DFT results

Q: What does r2SCAN meta-GGA give for the (112) surface of NbGa3 (space group I4/mmm)?
A: The surface energy per unit area is 1.36 J m⁻².

Task: estimate the DFT (PBEsol) result for the orthorhombic ZrWMo(100) surface (space group Imma, orthorhombic).
Answer: surface energy per unit area 3.11 J m⁻²

Task: estimate the r²SCAN+rVV10 result for the trigonal ZnTiN2(01-11) surface (space group P3m1, trigonal) (remark: may be polar).
Answer: surface energy per unit area 1.77 J m⁻²

Q: What does r²SCAN+rVV10 give for the (01-12) surface of (CS2)(S12) (space group R-3m)?
A: The surface energy per unit area is 0.13 J m⁻².

Q: What does r2SCAN meta-GGA give for the orthorhombic HfTi2Si6(010) surface (space group Cmcm, orthorhombic)?
A: The surface energy per unit area is 1.77 J m⁻².

Task: estimate the r²SCAN+rVV10 result for the triclinic BeZr4Ta2Br12(10-1) surface (space group P-1, triclinic).
Answer: surface energy per unit area 0.27 J m⁻²

Q: What does r2SCAN meta-GGA give for the (010) surface of AgCuZnSiS4 (space group P21/c)?
A: The surface energy per unit area is 0.32 J m⁻².

Task: estimate the r2SCAN meta-GGA result for the rhombohedral LuMo(PO4)3(01-12) surface (space group R-3, rhombohedral).
Answer: surface energy per unit area 0.71 J m⁻²

Task: estimate the r2SCAN meta-GGA result for the monoclinic Li7BiS2(100) surface (space group C2/m, monoclinic).
Answer: surface energy per unit area 0.39 J m⁻²

Q: What does r²SCAN+rVV10 give for the orthorhombic Hg2CdTeSe2(310) surface (space group Cmc21, orthorhombic)?
A: The surface energy per unit area is 0.29 J m⁻².

Q: What does RPBE give for the orthorhombic Ag3Sn(001) surface?
A: The surface energy per unit area is 0.41 J m⁻².

Task: estimate the r2SCAN meta-GGA result for the cubic Ni6RuZn(331) surface (space group Fm-3m, cubic).
Answer: surface energy per unit area 2.35 J m⁻²

Task: estimate the r2SCAN meta-GGA result for the (100) surface of WMoO6 (space group P21/c) (remark: perhaps lowered by a distortion).
Answer: surface energy per unit area 0.54 J m⁻²

Q: What does r2SCAN meta-GGA give for the (103) surface of SrNd2Co2ThO8 (space group P4/mmm)?
A: The surface energy per unit area is 1.07 J m⁻².

Task: estimate the r2SCAN meta-GGA result for the hexagonal LiPb3SiSe4Br3(21-31) surface (space group P63, hexagonal).
Answer: surface energy per unit area 0.25 J m⁻²

Task: estimate the r2SCAN meta-GGA result for the monoclinic Hf3Ti3N5(101) surface (space group C2/m, monoclinic).
Answer: surface energy per unit area 1.66 J m⁻²